Simulation summary

BiTeSe (C2/m), gap: HSE06, wavelength: 589, thickness: 500 by r2SCAN with spin-orbit coupling, by independent particles and with the shift to HSE06's gap, at long wavelengths => long-wavelength refractive index (IPA + SOC) 4.67, static birefringence Δn (IPA, with SOC) 1.476
Ac4TeSeS4 (P2/m), gap: HSE06, wavelength: 589, thickness: 500 by r2SCAN with spin-orbit coupling, by independent particles and with the shift to HSE06's gap, at long wavelengths => long-wavelength refractive index (IPA + SOC) 2.40, static birefringence Δn (IPA, with SOC) 0.031